DFT results

* ScAg3C (space group #221): DFT-LDA ΔE_f 0.6 eV per atom
* ordered Mg0.5Zn0.5S0.5Se0.5 (space group #156), +1% (0001) biaxial strain: GGA-PBE strain perpendicular to the (0001) plane -0.696 %
* MgCuNCl (space group #119): GGA-PBEsol (remark: doubtful: it includes the strain energy of another functional's geometry) ΔE_f -0.3 eV per atom
* silicon(IV) oxide (space group #9), ε_[010] = -2.4%, uniaxial: GGA-PBEsol (remark: doubtful) hole conductivity effective mass (directional harmonic mean) 2.348 mₑ
* Bi2FeInO6 (space group #146): GGA-PBE ΔE_f -1.3 eV per atom
* MgMnO2 (space group #156): GGA-PBE (remark: not the ground state) elastic tensor component C44 33.54 GPa, maximum local spin moment 4.382 μB
* WMo2O6 (space group #156): r²SCAN+rVV10 electron effective mass 0.64 mₑ
* Fe4Pd7Cu17 (space group #123): GGA-PBE ΔE_f -0.1 eV per atom
* ordered Hf0.5Zr0.25Ti0.25S2 (space group #25), at 4.5 GPa: GGA-PBEsol V/N 18 Å³ per atom
* ordered Co2Ti0.5Zr0.5Si2 (space group #12): GGA-PBE (remark: doubtful: it includes the strain energy of another functional's geometry) ΔE_f -0.7 eV per atom
* potassium lutetium sulfide (space group #166), at 1 GPa: GGA-PBE hole conductivity effective mass (directional harmonic mean) 0.504 mₑ
* ordered AlSe0.5S0.5, 2D sheet: GGA-PBEsol (remark: doubtful) IP 6.1 eV
* InScO3 (space group #167): GGA-PBE ΔE_f -2.4 eV per atom
* MoAl2 (space group I4/mmm): PET-OMat-S (machine-learned potential) V/N 15 Å³ per atom
* Na2ZrWS4 (space group #187): PET-OMAD-S (machine-learned potential) (remark: without LO-TO splitting) highest phonon wavenumber at q = 0 (without LO–TO splitting) 365 cm-1
* ordered AlTa0.5Nb0.5O4 (space group #5): r2SCAN meta-GGA hole conductivity effective mass (directional harmonic mean) 1.053 mₑ